DFT results

DFT-PBE predicts that a Br_{Se} center (site 1 of 2) in Zn3SSe2 (P3m1) (1 in 8) has an energy of substitution of 1.33 eV.
DFT-PBE gives a C_{P} center in TiAgZn3P4 (P-43m) (1 in 16) an energy of substitution of 2.74 eV.
r2SCAN+rVV10 gives a Si_{B} center (next to 2 N) in B4N3P (Cm) (1 in 16) (remark: doubtful: it includes the strain energy of another functional's geometry) an energy of substitution of 4.99 eV.
vdW-DF-C09 gives a Nb_{Zr} center in anatase-type ZrO2 (1 in 10) (remark: doubtful: it includes the strain energy of another functional's geometry) an energy of substitution of 3.39 eV.